{"compound": "(101) surface of α-cristobalite SiO2 with 4.9 Q³ silanols/nm²", "system": "band of the O-H stretch of weakly hydrogen-bonded OH bonded to Si (mixed with the O-H stretch of OH bonded to Si; the higher in wavenumber of 2 such; one mode per cell) at the reacting site after the step O-SiMe3* + AlMe3 → O-AlMe2* + SiMe4 (earlier: SiMe3(NMe2) binds at O-H and loses NMe2 as HNMe2), 1.6 nm² surface cell", "method": "GGA-PBEsol", "remark": "not checked against measurements; the product may have lower forms; rough, from few k-points", "infrared intensity (per cell, summed over both in-plane directions) [km/mol]": 430}
{"compound": "bare Ir(111)", "system": "band of the antisymmetric deformation of CH3 bonded to C (2 modes per cell) at the reacting site before the step Et* + H* → C2H6 (earlier: C2H6 dissociates at a bond to H), 1.0 nm² cell", "method": "r²SCAN+rVV10", "remark": "not checked against measurements", "infrared intensity (per cell, field normal to the surface) [km/mol]": 2.6}
{"compound": "hydroxylated (-111) surface of monoclinic HfO2 with 2.3 terminal OH/nm² and 2.3 bridging OH/nm²", "system": "band of the rock of CH3 bonded to C (mixed with the twist of CH2 bonded to Al and C; the higher in wavenumber of 2 such; one mode per cell) at the reacting site after the step O-H* + AlEt3 → O-AlEt2* + C2H6, 1.3 nm² surface cell", "method": "GGA-PBEsol", "remark": "not checked against measurements; the product may have lower forms", "infrared intensity (per cell, field normal to the surface) [km/mol]": 0.9}
{"compound": "Ge(100)-(2×1), with one SH and one H on each dimer, and every SH on the same side of the row", "system": "band of the S-H stretch of weakly hydrogen-bonded SH bonded to Ge (3 modes per cell), 1.3 nm² cell", "method": "rev-vdW-DF2", "remark": "not checked against measurements", "infrared intensity (per cell, field normal to the surface) [km/mol]": 0.3}
{"compound": "clean Si0.5Ge0.5(001)-2×1", "system": "band of the Si-H stretch of SiH3 bonded to Si (the lower in wavenumber of 2 such; one mode per cell) at the reacting site after the step Si2H6(g) → Si2H5* + H* (at the two atoms of one dimer (bare Si and bare Si)), 2.5 nm² cell", "method": "r²SCAN+rVV10", "remark": "not checked against measurements; the product may have lower forms", "infrared intensity (per cell, field normal to the surface) [km/mol]": 13}
{"compound": "β-Si3N4(0001) with 6.0 NH2 and 6.0 NH per nm²", "system": "band of the N-N stretch of NH2 bonded to N (one mode per cell) at the reacting site after the step N-MoF5* + N2H4 → N-MoF4(NHNH2)* + HF (earlier: MoF6 binds at N-H and loses F as HF; one surface proton had also moved), 1.5 nm² cell", "method": "rev-vdW-DF2", "remark": "not checked against measurements; the product may have lower forms", "infrared intensity (per cell, field normal to the surface) [km/mol]": 0.1}
{"compound": "otherwise H-covered Si(001)-2×1", "system": "band of the antisymmetric Si-C stretch of C bonded to four Si (mixed with the rock of SiH2 bonded to C and Cl; the higher in wavenumber of 2 such; one mode per cell) at the reacting site after the step SiH2Cl2(g) → SiH2Cl* + Cl* (at the two atoms of one dimer (bare Si and bare C)), 2.4 nm² cell", "method": "GGA-PBEsol", "remark": "not checked against measurements; the product may have lower forms; rough, from few k-points", "infrared intensity (per cell, summed over both in-plane directions) [km/mol]": 710}
{"compound": "bare Ru(0001) surface", "system": "band of the rock of CH3 bonded to C (mixed with the twist of CH2 bonded to C and Zn; the highest in wavenumber of 4 such; one mode per cell) at the reacting site after the step ZnEt2 → ZnEt* + Et*, 1.0 nm² surface cell", "method": "rev-vdW-DF2", "remark": "not checked against measurements; the product may have lower forms", "infrared intensity (per cell, field normal to the surface) [km/mol]": 0.0}
{"compound": "bare h-La2O3(0001)", "system": "band of the Si-O stretch of O bonded to three La and Si (mixed with the rock of CH3 bonded to Si; skeletal bend at La bonded to six O; the lower in wavenumber of 2 such; one mode per cell) at the reacting site after the step SiMe3(NMe2) → SiMe3* + NMe2*, 1.2 nm² surface cell", "method": "GGA-PBEsol", "remark": "not checked against measurements; the product may have lower forms; rough, from few k-points", "infrared intensity (per cell, summed over both in-plane directions) [km/mol]": 3.6}
{"compound": "bare Au(111) surface", "system": "band of the skeletal bend at N bonded to two Au and two C (mixed with the rock of CH3 bonded to N; the higher in wavenumber of 2 such; one mode per cell) at the reacting site after the step SiMe3(NMe2) → SiMe3* + NMe2*, 1.2 nm² surface cell", "method": "rev-vdW-DF2", "remark": "not checked against measurements; the real surface's full reconstruction is left out; the product may have lower forms", "infrared intensity (per cell, field normal to the surface) [km/mol]": 0.2}
{"compound": "a-Si2N2O with NH2, OH and NH surface densities of 1.7, 3.4 and 3.4 nm⁻²", "system": "band of the O-H stretch of weakly hydrogen-bonded OH bonded to Si (one mode per cell), 1.2 nm² surface cell", "method": "GGA-PBEsol", "remark": "not checked against measurements; one small patch, and a learned potential made the glass; rough, from few k-points", "infrared intensity (per cell, summed over both in-plane directions) [km/mol]": 590}
{"compound": "bare Mo(110) surface", "system": "band of the skeletal bend at CH bonded to two C and three Mo (the 2nd highest in wavenumber of 5 such; 2 modes per cell) at the reacting site after the step Pt(MeCp)Me3 → Pt(MeCp)Me2* + Me*, 1.1 nm² surface cell", "method": "GGA-PBEsol", "remark": "not checked against measurements; other bonds also changed, which the equation doesn't show; the product may have lower forms", "infrared intensity (per cell, field normal to the surface) [km/mol]": 2.0}
{"compound": "AlN(0001) slab with its topmost Al atoms present as 75% Al–NH2 and 25% Al–NH3", "system": "band of the wag of NH2 bonded to Al (mixed with the torsion of NH3 bonded to Al; torsion of NH2 bonded to Al; the 4th highest in wavenumber of 4 such; 2 modes per cell), 1.0 nm² surface cell", "method": "GGA-PBEsol", "remark": "not checked against measurements; the slab has an unscreened polarization field", "infrared intensity (per cell, field normal to the surface) [km/mol]": 0.2}
{"compound": "amorphous InGaZnO4 with 6.9 OH per nm²", "system": "band of the antisymmetric deformation of SiH3 bonded to O (mixed with the bend of OH bonded to Ga and In; the higher in wavenumber of 2 such; one mode per cell) at the reacting site after the step O-H* + SiH3(NiPr2) → O-SiH3* + HNiPr2, 1.2 nm² cell", "method": "GGA-PBEsol", "remark": "not checked against measurements; one small patch, and a learned potential made the glass; the product may have lower forms; rough, from few k-points", "infrared intensity (per cell, summed over both in-plane directions) [km/mol]": 470}
{"compound": "NH2/H-terminated GaN(10-10) (one NH2 on each surface Ga, one H on each surface N)", "system": "band of the scissor of NH2 bonded to Ga (2 modes per cell) at the reacting site after the step N-H* + HfCl4 → N-HfCl3* + HCl, 1.0 nm² surface cell", "method": "GGA-PBEsol", "remark": "not checked against measurements; the product may have lower forms; rough, from few k-points", "infrared intensity (per cell, summed over both in-plane directions) [km/mol]": 35}
{"compound": "bare Rh(111) surface", "system": "band of the bend of CH bonded to two C and Rh (mixed with the bend of CH bonded to two C and Ru; the 6th highest in wavenumber of 6 such; 4 modes per cell) at the reacting site after the step RuCp2 → Ru(C5H5)* + C5H5*, 1.0 nm² surface cell", "method": "r²SCAN+rVV10", "remark": "not checked against measurements; the product may have lower forms", "infrared intensity (per cell, field normal to the surface) [km/mol]": 21}